Computed values

According to DFT-HSE06, the (100) tetragonal PdCoSi surface [P4/nmm] (film thickness 7.0 Å) has a density of states within about 0.2 eV of the Fermi level of 0.317 states/eV per atom. According to DFT-HSE06, the point defect O_P in orthorhombic SnZnPSb [I212121] (1 out of 8) has a substitution energy of -0.1 eV. At the DFT-HSE06 level, the (010) surface of Cd3ZnS3Te [Cm] (10.3 Å film) shows a theoretical smallest direct gap of 2.460 eV. At the SCAN+rVV10 level, the point defect Cu_i× in monoclinic BaCO3 (calculated in a cell of 40 atoms) shows a theoretical widest gap near the Fermi level of 1.451 eV and a theoretical gap between filled and empty levels of 0.882 eV. At the DFT-PBEsol level, monoclinic Co3Fe2Ni2 [Cm] shows a net magnetic moment of 1.5 μB per atom. At the MACE-MPA-0 (machine-learned potential) level, cubic Ta3Ba4NaO12 [Im-3m] shows a longitudinal speed of sound in a polycrystal of 5.512 km/s, a transverse speed of sound in a polycrystal of 3.238 km/s and an elastic Debye temperature of 436.0 K. According to HISS, the point defect Cd_Al (3-fold site) in rhombohedral Al2Hf2Si2C5 [R3m] (1 out of 8) has a density of states within about 0.4 eV of the Fermi level of 0.102 states/eV per atom. At the DFT-r2SCAN level, the point defect Zn_In in tetragonal In4Ag2Sc [P4/mmm] (1 out of 16) shows a density of states within about 0.4 eV of the Fermi level of 0.356 states/eV per atom.